interstitial H near the interface of amorphous Al2O3 on amorphous InGaZn4O7, 1.5 Å into the amorphous Al2O3 from interface 2, bonded to 1 O at charge +1, bonded to 2 Al at charge -1, Fermi level at the VBM of amorphous InGaZn4O7, against H2 molecules by hybrid DFT (HSE06) (remark: one site in one model; its depth differs with its charge; not checked against measurements) → E$_f$ (q = +1) -3.01 eV
2H-tungsten disulfide, manganese interstitial (Mn$_\text{i}$), μ$_i$ = μ$_i$(pure element) for every species by hybrid DFT (HSE06) (remark: a lower state may be missing; a hybrid suits this metal reservoir poorly; not checked against measurements) → ΔH$_f$ (E$_F$ = E$_{VBM}$ + E$_g$/2) 1.12 eV, most stable charge state with the Fermi level at midgap 2 e, formation energy at the VBM for charge state +2 -0.47 eV, formation energy at the VBM for charge state +1 0.60 eV